{"formula": "layered hexagonal (held flat) ZnO with La on 8.33% of the cation sites and compensating vacancies on 4.17% of the cation sites", "case": "stress-free, one quasi-random Zn42La4O48 cell", "xc": "HSE06 on r²SCAN+rVV10 geometries", "remark": "not checked against measurements", "energy difference from the wurtzite phase, E − E_wurtzite [meV per formula unit]": 129.5}
{"formula": "zinc blende GaN with Zn on 12.5% of the cation sites and Ge on 12.5% of the cation sites", "case": "stress-free, one quasi-random Ga36Zn6Ge6N48 cell", "xc": "r²SCAN", "remark": "not checked against measurements", "energy difference from the wurtzite phase, E − E_wurtzite [meV per formula unit]": -20.2}
{"formula": "layered hexagonal phase of Al0.75Sc0.25N containing magnesium at 8.33% and zirconium at 8.33% of the cation sites, constrained to stay flat", "case": "zero external stress, random alloy modelled by one Al28Sc12Zr4Mg4N48 SQS", "xc": "LDA", "remark": "not checked against measurements", "energy difference from the wurtzite phase, E − E_wurtzite [meV per formula unit]": 11.0}
{"formula": "ZnS in the flat-layer P6_3/mmc-type hexagonal structure (planarity imposed), 41.7% of cation sites occupied by Cd", "case": "zero external stress, random alloy modelled by one Zn28Cd20S48 SQS", "xc": "r²SCAN", "remark": "not checked against measurements", "energy difference from the wurtzite phase, E − E_wurtzite [meV per formula unit]": 278.0}
{"formula": "layered hexagonal phase of Al0.75Sc0.25N containing zinc at 2.08% and hafnium at 2.08% of the cation sites, constrained to stay flat", "case": "zero external stress, random alloy modelled by one Al34Sc12HfZnN48 SQS", "xc": "r²SCAN+rVV10", "remark": "not checked against measurements", "energy difference from the wurtzite phase, E − E_wurtzite [meV per formula unit]": 110.3}
{"formula": "Sr/Ge co-doped zinc-blende AlN (8.33% Sr and 8.33% Ge, as fractions of cation sites)", "case": "zero external stress, random alloy modelled by one Al40Sr4Ge4N48 SQS", "xc": "r²SCAN+rVV10", "remark": "not checked against measurements", "energy difference from the wurtzite phase, E − E_wurtzite [meV per formula unit]": 27.1}
{"formula": "layered hexagonal phase of AlN containing strontium at 8.33% and titanium at 8.33% of the cation sites, constrained to stay flat", "case": "zero external stress, random alloy modelled by one Al40Sr4Ti4N48 SQS", "xc": "r²SCAN", "remark": "not checked against measurements", "energy difference from the wurtzite phase, E − E_wurtzite [meV per formula unit]": 272.5}
{"formula": "Li/Hf co-doped zinc-blende AlN (8.33% Li and 16.7% Hf, as fractions of cation sites)", "case": "zero external stress, random alloy modelled by one Al36Hf8Li4N48 SQS", "xc": "r²SCAN", "remark": "not checked against measurements", "energy difference from the wurtzite phase, E − E_wurtzite [meV per formula unit]": 125.3}
{"formula": "Be/Sn co-doped zinc-blende AlN (16.7% Be and 16.7% Sn, as fractions of cation sites)", "case": "zero external stress, random alloy modelled by one Al32Be8Sn8N48 SQS", "xc": "HSE06 on r²SCAN+rVV10 geometries", "remark": "not checked against measurements", "energy difference from the wurtzite phase, E − E_wurtzite [meV per formula unit]": 12.8}
{"formula": "layered hexagonal (held flat) AlN with Mg on 25% of the cation sites and Zr on 25% of the cation sites, with the dopants confined to every second basal plane", "case": "unstrained Al24Mg12Zr12N48 supercell", "xc": "r²SCAN+rVV10", "remark": "not checked against measurements", "energy difference from the wurtzite phase, E − E_wurtzite [meV per formula unit]": 68.0}
{"formula": "layered hexagonal (held flat) ZnO with Na on 4.17% of the cation sites and B on 4.17% of the cation sites", "case": "stress-free, one quasi-random Zn44Na2B2O48 cell", "xc": "HSE06 on r²SCAN+rVV10 geometries", "remark": "not checked against measurements", "energy difference from the wurtzite phase, E − E_wurtzite [meV per formula unit]": 141.6}
{"formula": "h-BN-like ZnO with 12.5% Al and 6.25% compensating vacancies on the cation sublattice, constrained to be planar", "case": "zero external stress, random alloy modelled by one Zn39Al6O48 SQS", "xc": "PBEsol", "remark": "not checked against measurements", "energy difference from the wurtzite phase, E − E_wurtzite [meV per formula unit]": 65.3}
{"formula": "Sr/Si co-doped zinc-blende GaN (8.33% Sr and 8.33% Si, as fractions of cation sites)", "case": "zero external stress, random alloy modelled by one Ga40Sr4Si4N48 SQS", "xc": "LDA", "remark": "not checked against measurements", "energy difference from the wurtzite phase, E − E_wurtzite [meV per formula unit]": -6.3}
{"formula": "cubic rocksalt (B1) Al0.75Sc0.25N with calcium and silicon substituting 2.08% and 2.08% of the cations, respectively", "case": "zero external stress, random alloy modelled by one Al34Sc12SiCaN48 SQS", "xc": "r²SCAN", "remark": "the same calculation in r2SCAN+rVV10 missed its lab check", "energy difference from the wurtzite phase, E − E_wurtzite [meV per formula unit]": 227.0}
{"formula": "layered hexagonal (held flat) ZnO with Li on 25% of the cation sites and Ga on 25% of the cation sites", "case": "stress-free, one quasi-random Zn24Li12Ga12O48 cell", "xc": "PBEsol", "remark": "not checked against measurements", "energy difference from the wurtzite phase, E − E_wurtzite [meV per formula unit]": 75.0}
{"formula": "sphalerite-type Al0.67Sc0.33N with P on 4.17% of the anion positions", "case": "zero external stress, random alloy modelled by one Al32Sc16P2N46 SQS", "xc": "HSE06 on r²SCAN+rVV10 geometries", "remark": "not checked against measurements", "energy difference from the wurtzite phase, E − E_wurtzite [meV per formula unit]": 104.7}
{"formula": "rock salt AlN with Sr on 8.33% of the cation sites and Sn on 8.33% of the cation sites", "case": "stress-free, one quasi-random Al40Sr4Sn4N48 cell", "xc": "r²SCAN", "remark": "the same calculation in r2SCAN+rVV10 missed its lab check", "energy difference from the wurtzite phase, E − E_wurtzite [meV per formula unit]": 476.0}
{"formula": "zinc blende AlN with Be on 16.7% of the cation sites and Ge on 16.7% of the cation sites", "case": "stress-free, one quasi-random Al32Be8Ge8N48 cell", "xc": "LDA", "remark": "not checked against measurements", "energy difference from the wurtzite phase, E − E_wurtzite [meV per formula unit]": 7.4}
{"formula": "layered hexagonal phase of ZnO containing sodium at 16.7% and indium at 16.7% of the cation sites, constrained to stay flat", "case": "zero external stress, random alloy modelled by one Zn32Na8In8O48 SQS", "xc": "LDA", "remark": "not checked against measurements", "energy difference from the wurtzite phase, E − E_wurtzite [meV per formula unit]": 35.2}
{"formula": "layered hexagonal (held flat) ZnS with Cd on 50% of the cation sites", "case": "stress-free, one quasi-random Zn24Cd24S48 cell", "xc": "r²SCAN", "remark": "not checked against measurements", "energy difference from the wurtzite phase, E − E_wurtzite [meV per formula unit]": 261.4}
{"formula": "rocksalt (RS) Al0.75Sc0.25N supercell with substitutional doping of 8.33 Ti per 100 cations and 8.33 C per 100 anions", "case": "zero external stress, random alloy modelled by one Al32Sc12Ti4C4N44 SQS", "xc": "r²SCAN", "remark": "the same calculation in r2SCAN+rVV10 missed its lab check", "energy difference from the wurtzite phase, E − E_wurtzite [meV per formula unit]": 163.2}
{"formula": "layered hexagonal phase of GaN containing zinc at 25% and germanium at 25% of the cation sites, constrained to stay flat", "case": "zero external stress, random alloy modelled by one Ga24Zn12Ge12N48 SQS", "xc": "r²SCAN", "remark": "not checked against measurements", "energy difference from the wurtzite phase, E − E_wurtzite [meV per formula unit]": 463.2}
{"formula": "rock salt Al0.75Sc0.25N with Zn on 4.17% of the cation sites and Si on 4.17% of the cation sites", "case": "stress-free, one quasi-random Al32Sc12Si2Zn2N48 cell", "xc": "HSE06 on r²SCAN+rVV10 geometries", "remark": "the same calculation in r2SCAN+rVV10 missed its lab check", "energy difference from the wurtzite phase, E − E_wurtzite [meV per formula unit]": 207.2}
{"formula": "h-BN-like Zn0.67Mg0.33O with 4.17% Zr and 4.17% compensating vacancies on the cation sublattice, constrained to be planar", "case": "zero external stress, random alloy modelled by one Zn28Mg16Zr2O48 SQS", "xc": "r²SCAN+rVV10", "remark": "not checked against measurements", "energy difference from the wurtzite phase, E − E_wurtzite [meV per formula unit]": 13.3}
{"formula": "layered hexagonal (held flat) Al0.75Sc0.25N with Zn on 4.17% of the cation sites and Zr on 4.17% of the cation sites", "case": "stress-free, one quasi-random Al32Sc12Zr2Zn2N48 cell", "xc": "HSE06 on r²SCAN+rVV10 geometries", "remark": "not checked against measurements", "energy difference from the wurtzite phase, E − E_wurtzite [meV per formula unit]": 93.3}
{"formula": "rs-GaN with 4.17 cation% Dy", "case": "zero external stress, random alloy modelled by one Ga46Dy2N48 SQS", "xc": "PBEsol", "remark": "the same calculation in r2SCAN+rVV10 missed its lab check", "energy difference from the wurtzite phase, E − E_wurtzite [meV per formula unit]": 788.6}
{"formula": "Mg/Sn co-doped zinc-blende GaN (12.5% Mg and 12.5% Sn, as fractions of cation sites)", "case": "zero external stress, random alloy modelled by one Ga36Mg6Sn6N48 SQS", "xc": "PBEsol", "remark": "not checked against measurements", "energy difference from the wurtzite phase, E − E_wurtzite [meV per formula unit]": -3.0}
{"formula": "ZnO in the flat-layer P6_3/mmc-type hexagonal structure (planarity imposed), 16.7% of cation sites occupied by Ca", "case": "zero external stress, random alloy modelled by one Zn40Ca8O48 SQS", "xc": "PBEsol", "remark": "not checked against measurements", "energy difference from the wurtzite phase, E − E_wurtzite [meV per formula unit]": 91.7}
{"formula": "layered hexagonal phase of Al0.67Sc0.33N containing zinc at 8.33% and silicon at 8.33% of the cation sites, constrained to stay flat", "case": "zero external stress, random alloy modelled by one Al24Sc16Si4Zn4N48 SQS", "xc": "PBEsol", "remark": "not checked against measurements", "energy difference from the wurtzite phase, E − E_wurtzite [meV per formula unit]": 79.0}
{"formula": "zinc blende Al0.67Sc0.33N with Zn on 2.08% of the cation sites and O on 2.08% of the anion sites", "case": "stress-free, one quasi-random Al31Sc16ZnN47O cell", "xc": "HSE06 on r²SCAN+rVV10 geometries", "remark": "not checked against measurements", "energy difference from the wurtzite phase, E − E_wurtzite [meV per formula unit]": 107.1}
{"formula": "zinc blende GaN with Li on 4.17% of the cation sites and Ti on 8.33% of the cation sites", "case": "stress-free, one quasi-random Ga42Ti4Li2N48 cell", "xc": "r²SCAN+rVV10", "remark": "not checked against measurements", "energy difference from the wurtzite phase, E − E_wurtzite [meV per formula unit]": 43.4}
{"formula": "cubic rocksalt (B1) AlN with gallium and gadolinium substituting 8.33% and 8.33% of the cations, respectively", "case": "zero external stress, random alloy modelled by one Al40Ga4Gd4N48 SQS", "xc": "r²SCAN", "remark": "the same calculation in r2SCAN+rVV10 missed its lab check", "energy difference from the wurtzite phase, E − E_wurtzite [meV per formula unit]": 465.0}